crystal & space group & case & method & result \\
\hline
Nb2Mo2AgCu3 & P4mm & - & DFT-PBEsol & density of electronic states g(E) within roughly 0.2 eV on either side of the Fermi level 0.782 states/eV per atom \\
B2 IrAl & Pm-3m & +1.5% uniaxial strain along [001], other dimensions held & DFT-HSE06 & computed bandgap energy 0.0 eV \\
CaWSe4 & P2/c & - & DFT-HSE06 & density 5.867 g/cm^3; mean NN distance 2.511 angstrom; a-axis lattice constant 6.690 angstrom; lattice constant b 7.047 angstrom; unit cell dimension c 6.669 angstrom; lattice parameter β (conventional cell) 103.6 deg \\
YbPt & Pm-3m & - & DFT (LDA) & density of electronic states g(E) within roughly 0.2 eV on either side of the Fermi level 8.788 states/eV per atom; average vF 0.360 10⁵ m/s \\